crystal	space group	system	method	remark	ideal tensile strength σ_ideal at the first Cauchy stress maximum [GPa]	ε_eng at peak tensile stress [%]	solute-induced relative change in the host's ideal strength in tension [%]
silicon (Si)	Fd-3m, cubic	ordered alloy formed by replacing 1 out of every 16 Si atoms with Sn, neutral Si15Sn supercell, space group F-43m, uniaxial tension along [111], all other stress components relaxed	RPBE	not checked against measurements; earlier instabilities weren't tested	16.2	17.5	-11.9
aluminum nitride (AlN)	P6_3mc, hexagonal	ordered alloy formed by replacing 1 out of every 8 Al atoms with Si, wurtzite, charge-neutral Al7SiN8 supercell, space group P3m1, uniaxial tension along [0001], other stress components relaxed	RPBE	not checked against measurements; earlier instabilities weren't tested	26.2	12.5	-26.4